Simulation summary

Crystal & Space group & Case & Theory & Remark & Result \\
\hline
single yttrium adatom on the clean tantalum-terminated (0001) surface of θ-TaN & - & - & r2SCAN+rVV10 & this method missed its lab check on metal adatoms; the program warned about an electronic state; the slab's magnetism may be an artefact & adsorption energy from the free atom (negative if bound) -5.501 eV \\
zirconium silicate (ZrSiO$_{4}$) & I4$_{1}$/amd & Zn incorporated on the Si sublattice & HSE06 & the host's gap may be too narrow & transition level above valence band (-1/-2) 1.46 eV; transition level below conduction band (-1/-2) 5.00 eV \\
amorphous 1:1:4 indium-gallium-zinc oxide & - & Ga atom (bonded to 4 O; 2.71 Å from the defect) at an O vacancy (charge +2; the missing O was bonded to 2 In and 2 Zn; nearest metals Zn at 2.2 Å, Zn at 2.2 Å, Ga at 2.7 Å, In at 2.8 Å and In at 2.9 Å) & HSE06 on r2SCAN geometries & such values missed their lab check; a learned potential made the glass & quadrupole coupling C_Q of ⁷¹Ga 14.4 MHz \\
NaTaO$_{3}$ crystallized in a perovskite lattice & - & (110) film at +2% biaxial strain, space group Pna21 & r2SCAN+rVV10 & not checked against measurements & mean bond length of Na 2.571 Å; shortest bond of Na 2.401 Å; effective coordination number of Na 8.2; largest displacement of Na from its ideal site 0.17 Å; mean bond length of Ta 1.986 Å; shortest bond of Ta 1.954 Å \\
an SnS-type monolayer of SiGeS2 (Si and S above, Ge and S below) & - & uniform polarization reversal at fixed lattice & r²SCAN & not checked against measurements; the gap closes away from the polar form, so it's sensitive to the k-mesh & switching barrier 977.41 meV per 4-atom cell \\
gas-phase reaction Sn(CH$_{3}$)F$_{3}$ + HF → SnF$_{4}$ + CH$_{4}$ & - & - & r2SCAN-D4//ωB97X-D3(BJ) & the same calculation in ωB97M-V missed its lab check on activation energies & activation enthalpy at 298 K (from separated reactants, singlet path) 93.0 kJ/mol \\
alpha-quartz SiO2 & P3221 & F on O's site next to S on O's site, charge 0, spin 1/2, about C1 symmetry, nucleus: Si with 2 O at 1.62 to 1.64 Å and 1 S at 2.11 Å, with the most spin & r2SCAN on HSE06 geometries & this charge is never the stable one; the isotropic part lacks core polarization & isotropic ²⁹Si hyperfine coupling a -1088 MHz; axial ²⁹Si hyperfine coupling b (A∥ = a + 2b) -59.0 MHz \\
Zr3Al & Pm-3m & interstitial O next to a vacancy of Zr & RPBE & not checked against measurements & formation energy relative to that of O's most stable site (extreme Zr-rich limit, where a native defect costs no energy) 1.66 eV; formation energy relative to that of O's most stable site (extreme Al-rich limit, where a native defect costs no energy) 1.27 eV; formation energy relative to that of O's most stable site (chemical potentials midway between their two extremes) 1.47 eV \\
transition state of the gas-phase ligand exchange RhCl3 + Si(CH3)3(N(CH3)2) → Rh(N(CH3)2)Cl2 + SiCl(CH3)3 & - & triplet path & ωB97X-D3(BJ) & - & Rh-Cl distance (breaking bond) 2.35 Å; Rh-Cl Mayer bond order (breaking bond) 0.61; Si-N distance (breaking bond) 2.37 Å; Si-N Mayer bond order (breaking bond) 0.30; Rh-N distance (forming bond) 1.97 Å; Rh-N Mayer bond order (forming bond) 0.73 \\
hexagonal La2O3 & P-3m1 & Bi on La's site, net spin 1 μB at charge +1 and 0 μB at charge 0 & HSE06 & one charge is never the lowest (negative U); such values missed their lab check & relaxation energy (charge +1, from the geometry of charge 0) 0.78 eV; Huang Rhys factor (charge +1, from the geometry of charge 0) 20; effective phonon energy (charge +1, along the +1/0 configuration coordinate) 30 meV; relaxation energy (charge 0, from the geometry of charge +1) 0.94 eV; Huang Rhys factor (charge 0, from the geometry of charge +1) 25; effective phonon energy (charge 0, along the +1/0 configuration coordinate) 32 meV \\
reaction Ir(cod)(Cp)* → Ir(cyclo[CCHCHCHCH])(cod)* + H* on Ir(211) precovered with 7.7 O per nm² & - & 1.82 nm² cell, cod: 1,5-cyclooctadiene & RPBE//rev-vdW-DF2 & the barrier may be too low, as DFT didn't follow the whole path; the clean surface was searched harder than the layer; it binds differently on the clean surface; the clean surface's value is doubtful & energy of the transition state less that on the clean surface, both relative to the gas 0.72 eV \\
clean alpha-Al$_{2}$O$_{3}$ (1$\bar{1}$02) & - & etch step *AlF + HF(g) → *AlF-F + H (on 1 O), where F is shared with Al (HF splitting its H-F bond; once the site has reacted with 1 HF), 1.22 nm² cell & r2SCAN+rVV10 & - & length of the new Al-F bond in the product 1.76 Å \\
a-In-Zn-O (cation ratio In:Zn = 2:1) & - & O atom (bonded to 3 In and 1 Zn at 2.01 to 2.30 Å), defect-free, quenched sample 4 & r2SCAN with semicore states & such values missed their lab check; a learned potential made the glass & quadrupole coupling C_Q of ¹⁷O 3.06 MHz \\
hydroxylated ZnO(10$\bar{1}$0) surface of wurtzite with 3.0 terminal OH, 3.0 bridging OH and 3.0 H$_{2}$O molecules per nm² & - & surface Zn atom (bonded to 4 O, and to O of the adsorbate; 1.4 Å below the adsorbate-free surface's top heavy atom) beside reacted HCOOH (split into CHO2 (on Zn) and H (on O)), coverage 0.75 per nm² & r2SCAN ΔSCF on r2SCAN+rVV10 geometries & other products may be lower & core-level Zn 2p3/2 binding-energy shift (relative to the substrate's own line) 0.48 eV; initial-state part of the Zn 2p3/2 shift (relative to the substrate's own line) 0.01 eV; final-state (screening) part of the Zn 2p3/2 shift (relative to the substrate's own line) 0.47 eV \\
adlayer of cod on Al/Cu-terminated θ-CuAl2(101) & - & 1.88 nm² cell, cod: 1,5-cyclooctadiene & r2SCAN+rVV10//rev-vdW-DF2 & not checked against measurements & mean adsorption energy per adsorbate (negative if bound) (0.5 per nm²) -0.67 eV; mean adsorption energy per adsorbate (negative if bound) (1.6 per nm²) -0.82 eV; mean adsorption energy per adsorbate (negative if bound) (2.1 per nm²) -0.81 eV; mean adsorption energy per adsorbate (negative if bound) (3.2 per nm²) -0.84 eV \\
first transition state (TS1) for HF$_{2}$⁻ attack on TaO(OH)$_{2}$-OTaO(OH)$_{2}$ (a cluster representing Ta$_{2}$O$_{5}$) leading to Ta–O bond rupture in water & - & 6 further explicit waters, etchant at 1 mol/L, a path on which the metal first binds the new group; at this point: Ta-F forms & ωB97M-V/SMD//B3LYP-D4 & - & Ta-O Wiberg bond order (bond to the leaving group) 0.75; intrinsic atomic orbital charge on the central Ta 1.93 e; intrinsic atomic orbital charge on the leaving O -0.81 e; Ta-F Wiberg bond order (forming bond) 0.05 \\
δ-ZnCl$_{2}$(100) surface & - & reaction Zn* + 2 Cl* + SMe2(g) → Zn vacancy + ZnCl2(SMe2)(g) at a top Zn atom (originally bonded to 4 Cl), 1.82 nm² cell & rev-vdW-DF2//r2SCAN+rVV10 & not checked against measurements & overall reaction energy per atom removed 1.49 eV \\
the reaction Co(EtCp)2(g) + 14 H2O2(g) → Co(s) + 14 CO2(g) + 23 H2(g) & - & - & rev-vdW-DF2 & this method missed its lab check, putting depositions too far uphill & electronic reaction energy -34.94 eV; reaction free energy with each gas at 1 bar (200 °C) -51.52 eV; reaction free energy with each gas at 1 bar (300 °C) -54.07 eV; reaction free energy with each gas at 1 bar (400 °C) -56.65 eV \\
H$_{2}$* splitting into 2 H* on Ru(10$\bar{1}$5) precovered with 2.4 Me-amd per nm² & - & 1.69 nm² cell, Me-amd: N,N'-dimethylacetamidinate & optB88-vdW//rev-vdW-DF2 & the same calculation in rev-vdW-DF2 missed its lab check on clean surfaces' barriers & reverse activation barrier from the separately adsorbed products 1.13 eV \\
Sb substituting for Si at the coincidence interface of tetragonal MoSi$_{2}$(110) with N-terminated wurtzite AlN(000$\bar{1}$) & - & substituting for Si 0.8 Å from the interface plane, one solute atom per 0.71 nm², matched at 4:9 surface cells, rotated by 0.1°, AlN strained by -2.8% and -3.1% & r²SCAN & not checked against measurements; an idealized interface, with no sites tried inside the AlN & segregation energy from a substitutional site in bulk MoSi2 (negative if bound) -1.16 eV \\
regular silicon-silicon bond near the interface of SiO$_{2}$ with (001) silicon (structural model 2) & - & 1.9 Å into the Si from interface 1, total charge 0, reaction: Si-Si + HCl → Si-Cl + H-Si & HISS + transition-state theory with a kT/h prefactor & one path at one site in one model; not checked against measurements & log10 of the zero-point-corrected forward rate per second (at 125 °C) 0.7; log10 of the zero-point-corrected forward rate per second (at 400 °C) 5.9; log10 of the zero-point-corrected reverse rate per second (at 125 °C) -7.5; log10 of the zero-point-corrected reverse rate per second (at 400 °C) 1.1 \\
a-In-Zn-O (cation ratio In:Zn = 1:2) & - & Zn atom (bonded to 5 O; to 4 O without the defect; 3.57 Å from the defect) at an O vacancy (charge 0; the missing O was bonded to 1 In and 2 Zn; nearest metals Zn at 1.6 Å, Zn at 1.6 Å, In at 1.9 Å, Zn at 3.3 Å and Zn at 3.4 Å) & LAK on r2SCAN geometries & such values missed their lab check; a learned potential made the glass & quadrupole coupling C_Q of ⁶⁷Zn -22.4 MHz \\
amorphous SiO_x network with stoichiometry x = 1.75 (represented by Si$_{40}$O$_{70}$) & - & reaction Si-O + H2 → Si-H + H-O of one molecule with one Si-O bond, at one 1.62 Å bond picked as typical, with the attacked Si bonded to 4 O, and the leaving O to 2 Si at an angle of 125° to the bond & transition-state theory on r2SCAN+rVV10 & not checked against measurements; the glass is a bond-switching model; no tunnelling or back reaction & log10 of the prefactor in s⁻¹ (including the zero-point term, 900 °C) 12.3 \\
ordered In$_{0.75}$Al$_{0.25}$As & P$\bar{4}$3m & Pd incorporated on the Al sublattice, an ordered alloy & r2SCAN+rVV10 with HSE06 band edges & unreliable, as a larger cell changes the relaxation energy greatly & relaxation energy (hole capture at charge -1) 0.13 eV; mean phonon energy (hole capture at charge -1) 16 meV \\